Zn3Pt2Ba (Cmcm, orthorhombic)
functional: r²SCAN
reflectivity (450 nm): 50 %
reflectivity (550 nm): 60 %
reflectivity (633 nm): 60 %
reflectivity (650 nm): 60 %